DFT results

When an O atom (neighbours Ga at 1.88 Å (which has 4 O), In at 2.04 Å (4 O), In at 2.19 Å (4 O); 3.09 Å from the defect) at an O vacancy (charge +2; the missing O was bonded to 1 In, 1 Ga and 1 Zn; nearest metals In at 2.4 Å, Zn at 2.5 Å, Ga at 3.0 Å, Ga at 3.4 Å and Zn at 3.8 Å) in low-density a-InGaZnO4 (ρ = 4.75 g/cm³) is calculated with r2SCAN with half a core hole (remark: such values missed their lab check; a learned potential made the glass; includes a lasting rearrangement of the glass), the shift of the onset of the O K-edge absorption (relative to the same atom without the defect) is -0.68 eV and the shift of the centroid of the O K-edge absorption (relative to the same atom without the defect) is -0.07 eV.
We ran hybrid DFT (HSE06) on a carbon-for-oxygen substitution paired with a silicon-for-zirconium substitution (C_O–Si_Zr) in monoclinic ZrO2 (ground-state configuration in each charge state) (remark: the supercell may bias an open shell's anisotropy; not checked against measurements) and found that its change in formation energy at a hydrostatic volume change of -1.5% (charge +3, Fermi level at the valence band top) is 8 meV, its change in formation energy at a hydrostatic volume change of +1.5% (charge +3, Fermi level at the valence band top) is -54 meV, its change in formation energy at -2% biaxial strain in the (001) plane (charge +3, Fermi level at the valence band top) is -129 meV, its change in formation energy at +2% biaxial strain in the (001) plane (charge +3, Fermi level at the valence band top) is -155 meV, its change in formation energy at -1% strain under uniaxial stress along [100] (charge +3, Fermi level at the valence band top) is 22 meV and its change in formation energy at +1% strain under uniaxial stress along [100] (charge +3, Fermi level at the valence band top) is -35 meV.
When an O atom (bonded to H and C, and to Al of the surface) of intact adsorbed phenol on clean NiAl(110) surface (surface coverage 1.08 nm⁻²) is calculated with r2SCAN on r2SCAN+rVV10 geometries, the Bader charge of O (ground state) is -1.30 e, the Bader charge of O (with the core hole, counting its charge) is -0.88 e and the adsorbate's gain of Bader electrons with the core hole (which overstates the charge transfer) is 0.41.
We ran harmonic transition-state theory on r2SCAN+rVV10//rev-vdW-DF2 on the dissociation of adsorbed NiCl2 into adsorbed NiCl and Cl on Ni/Si-terminated NiSi(111) with 5.2 preadsorbed I atoms per nm² (surface cell area 1.16 nm²) (remark: the same calculation in rev-vdW-DF2 missed its lab check on clean surfaces' barriers; the layer rearranges into a higher form than its reference, and a lower one may exist; it may split as it lands; the barrier may be too high, as the path starts above the reactants' lowest state; the saddle has no imaginary mode on a rigid slab; the saddle is mainly another motion than the bond's breaking) and found that its log10 of the forward rate constant in s⁻¹ (200 °C) is 7.8, its log10 of the forward rate constant in s⁻¹ (300 °C) is 8.7 and its log10 of the forward rate constant in s⁻¹ (400 °C) is 9.3.
When F on O's site next to F on O's site in cubic Y2O3 (space group Ia-3) (charge 0, atom: Y with 4 O at 2.21 to 2.32 Å and 2 F at 2.32 to 2.56 Å, 2.2 Å from the defect) is calculated with HSE06 ΔSCF on r2SCAN geometries (remark: such values missed their lab check, which had only other elements), the core-level Y 3d binding-energy shift (relative to the same site in the perfect crystal) is -0.04 eV and the core-level Y 3d binding-energy shift (relative to the mean over Y's sites in the perfect crystal) is -0.07 eV.
We ran DFT (r2SCAN) on a silicon-for-indium substitution paired with a vacant indium site (Si_In–Va_In) in zinc-blende InP (ground-state configuration in each charge state) and found that its lowest principal value of the elastic dipole (positive if it expands the crystal) (charge -2, Fermi level at the valence band top) is -17.3 eV, its middle principal value of the elastic dipole (positive if it expands the crystal) (charge -2, Fermi level at the valence band top) is -16.6 eV and its highest principal value of the elastic dipole (positive if it expands the crystal) (charge -2, Fermi level at the valence band top) is -14.0 eV.
When Si-Si scission of SiH2(NH2)-SiH3 by HF2⁻, aqueous phase, Si-rich SiN_x cluster model (microsolvated by 3 extra waters, 1 mol/L etchant, associative route) is calculated with ωB97M-V/SMD//B3LYP-D4 (remark: this method missed its lab check), the electronic energy of the reactant complex relative to the separated reactants is -37.7 kJ/mol, the electronic energy of the first transition state relative to the separated reactants (Si-F forms) is -34.1 kJ/mol, the electronic energy of the first intermediate relative to the separated reactants (adduct) is -88.8 kJ/mol, the electronic energy of the second transition state relative to the separated reactants (Si-F forms) is -68.2 kJ/mol, the electronic energy of the second intermediate relative to the separated reactants (adduct) is -91.0 kJ/mol and the electronic energy of the third transition state relative to the separated reactants (Si-Si breaks) is -59.9 kJ/mol.
We ran hybrid DFT (HSE06) on H_i near the SiO2/4H-SiC(0001) and (000-1) interfaces (structure model 3) (2.4 Å into the amorphous SiO2 from interface 2, the C face, (000-1), of 4H-SiC against SiO2, bonded to 1 O at charge +1, bonded to 1 O at charge -1, Fermi level at the VBM of 4H-SiC, against H2 molecules) (remark: one site in one model; its depth differs with its charge; not checked against measurements) and found that its formation energy (charge +1) is -0.93 eV.
When a boron antisite on the nitrogen site paired with hydrogen in an interstitial position (B_N–H_i) in hexagonal BN (at the measured lattice, charge +1, atom: B with 1 H at 1.29 Å, 2 N at 1.40 Å and 1 B at 1.84 Å, bonded to the defect's own B) is calculated with r2SCAN ΔSCF (remark: such values missed their lab check, which had only other elements), the initial-state part of the B 1s shift (relative to the perfect crystal) is 2.09 eV.
When Ga on Al's site in Ru2Al3 (space group I4/mmm) (the lowest of the inequivalent sites, rich limits set by the pure elements or spontaneous vacancies, ignoring other compounds) is calculated with DFT (r2SCAN) (remark: not checked against measurements), the solution energy (Ru-rich, Ga from bulk Ga) is -0.65 eV and the solution energy (Al-rich, Ga from bulk Ga) is 0.62 eV.
We ran RPBE//r2SCAN+rVV10 on the reaction Y* + 3 F* + 3 CH4(g) → Y(CH3)3(g) + 3 HF(g) at the added Y atom (originally bonded to 6 F) on YF3(010) + 1 YF3 unit (1.66 nm² surface cell) (remark: r2SCAN+rVV10 missed its lab check on which materials etch) and found that its overall reaction energy per atom removed is 9.98 eV.
When a silicon-for-hafnium substitution paired with a tungsten-for-hafnium substitution (Si_Hf–W_Hf) in monoclinic HfO2 (ground-state configuration in each charge state) is calculated with hybrid DFT (HSE06) (remark: not checked against measurements), the change in formation energy at a hydrostatic volume change of -1.5% (charge +2, Fermi level at the valence band top) is -142 meV, the change in formation energy at a hydrostatic volume change of +1.5% (charge +2, Fermi level at the valence band top) is 103 meV, the change in formation energy at -2% biaxial strain in the (001) plane (charge +2, Fermi level at the valence band top) is -609 meV, the change in formation energy at +2% biaxial strain in the (001) plane (charge +2, Fermi level at the valence band top) is 200 meV, the change in formation energy at -1% strain under uniaxial stress along [100] (charge +2, Fermi level at the valence band top) is -83 meV and the change in formation energy at +1% strain under uniaxial stress along [100] (charge +2, Fermi level at the valence band top) is 72 meV.